With r2SCAN, we obtain for GaLa3O6 (space group Cmc21) a mass per unit volume of 6.12 g/cm^3, an energy relative to competing phases of -6 meV per atom and a cohesion energy of 6.51 eV atom⁻¹.
Calculations on Ag5Ca (space group P6/mmm) with r2SCAN yield a ρ(300 K) of 7.2 uOhm cm.
Calculations on CNScTa (space group P4/mmm) with r2SCAN yield a net magnetic moment μ of 0.00 μB per atom.
With r2SCAN, we obtain for GaY (space group Cmcm) a maximum local magnetic moment of 0.10 Bohr magnetons, a saturation magnetisation μ_0M_s of 0.06 T, a magnitude of the spin polarization at the Fermi level of 42 % and a magnetic energy difference ΔE = E_other − EFM (lowest-energy other order) of 10 meV per magnetic atom.
With r2SCAN, we obtain for CrNiS4Ti (space group Imma) a volume of 17.1 Å³ per atom.
Calculations on AuLi2TaTe4 (space group P-42m) (compare: mixture) with LDA against the same mixture relaxed again yield an E(compound) − E(competing-phase mixture) in DFT-LDA of 104 meV per atom.
Calculations on Sc4TiN4 (space group I4/m) (spin-orbit: if heavy) with r2SCAN yield an electrical resistivity due to phonon scattering at room temperature in the direction of highest conductivity (r²SCAN plus any spin-orbit coupling correction) of 26.16 uOhm cm, a ratio of worst-direction to best-direction resistivity in r2SCAN, after any SOC correction of 1.76, an electron-phonon resistivity at 77 K in the Ziman approximation of 1.21 uOhm cm, a phonon-limited TCR at room temperature (r2SCAN, including any SOC correction) of 0.494 % per K, a Drude relaxation time at room temperature (r2SCAN, with any spin-orbit correction) of 16.4 fs and a r2SCAN plasma energy including any spin-orbit correction of 3.12 eV.
Calculations on AlCa2N4Ta (space group I-4) with HSE06 yield an E_form of -1.25 eV atom⁻¹.